Task: estimate the hybrid DFT (HSE06) result for Hf substituting for Ti in TiCoSi (space group P-62m) (1 in 9) (remark: doubtful: it includes the strain energy of another functional's geometry).
Answer: ΔE_sub 0.17 eV

Task: estimate the DFT (LDA) result for La substituting for Mo in MoIr3 (space group P63/mmc) (1 in 6) (remark: doubtful: it includes the strain energy of another functional's geometry).
Answer: ΔE_sub 1.74 eV

Task: estimate the hybrid DFT (HSE06) result for a neutral H interstitial in LaCoNi (space group P-6m2) (24-atom cell).
Answer: density of states N(E) averaged over approximately EF ± 0.4 eV 0.391 states/eV per atom

Q: What does sX-LDA give for the orthorhombic SnO(010) surface (space group P2_12_12_1, #19) (film 5.4 angstroms in thickness)?
A: The electron affinity χ is 3.21 eV.
In the lab, SnO (P4/nmm) shows an electron affinity of 3.8 eV (printed film about 4 nm thick, UPS).

Task: estimate the hybrid DFT (HSE06) result for the tetragonal TiTaGe(001) surface (space group I4/mmm, #139) (film 14.1 angstroms in thickness).
Answer: calculated band gap Eg 0.00 eV

Task: estimate the DFT (r2SCAN) result for Ta4Mn (space group I4/m).
Answer: volume per atom 16.6 A^3/atom

Q: What does r2SCAN+SOC give for Sc2CrF8 (space group C2/m)?
A: The largest on-site spin moment is 3.754 Bohr magnetons and the magnitude of the largest atomic orbital magnetic moment is 0.034 Bohr magnetons.

Q: What does PBEsol+SOC give for tetragonal Pr2Fe2O3Se2 (space group I4/mmm, #139)?
A: The magnetic moment per atom is 1.16 μ_B/atom.

Task: estimate the PBEsol+DMFT result for the orthorhombic ordered Ta0.25Nb0.75O2(001) surface (space group Immm, #71) (film 7.0 angstroms in thickness).
Answer: calculated band gap Eg 0.00 eV

Task: estimate the hybrid DFT (HSE06) result for tetragonal Be4CdTe5 (space group I-4m2, #119).
Answer: length of lattice vector a 4.075 Å, unit-cell edge length c 29.63 Å, theoretical density 5.309 g/cm^3, average nearest-neighbor distance 2.488 Å and shortest nearest-neighbor distance 2.446 Å

Task: estimate the DFT (r2SCAN) result for the tetragonal Mg2Pd(100) surface (space group I4/mcm, #140) (film 6.3 angstroms in thickness).
Answer: average nearest-neighbor distance 2.637 Å, z_max − z_min of the slab's atomic positions 5.163 Å and shortest nearest-neighbor distance 2.627 Å

Q: What does DFT (r2SCAN) give for BaSrSbCl (space group R3m)?
A: The orientationally averaged effective hole mass (harmonic average) is 0.657 m₀, the VRH shear modulus G is 10.69 GPa, the modulus of elasticity (Hill average) is 27.79 GPa, the single-crystal elastic constant C11 is 44.25 GPa, the single-crystal elastic constant C12 is 21.03 GPa and the single-crystal elastic constant C13 is 16.24 GPa.